Calculated properties

Within PBEsol on HSE06 geometries, a complex of Fe at the Ga position and Cd at the Ga position (Fe_Ga–Cd_Ga) in wurtzite gallium mononitride (charge -1, spin 5/2, about Cs symmetry, nucleus: Ga with 4 N at 1.94 to 1.95 Å, 3.17 Å from the atom with the most spin, mean of 2 alike, the higher in isotropic coupling's size of 2 such) (remark: the isotropic part lacks core polarization) is found to have a gallium-69 contact hyperfine constant of 10.2 MHz and a dipolar hyperfine coupling T(⁶⁹Ga) (A∥ = A_iso + 2T) of 1.07 MHz.